Computed values

1. Ba<sub>3</sub>Te<sub>2</sub>O<sub>9</sub> (P6<sub>3</sub>/mmc, no. 194), gap: HSE06: the Bethe-Salpeter equation (on r2SCAN's bands, from HSE06's gap) first optically allowed excitonic transition energy (using the HSE06 bandgap) 4.28 eV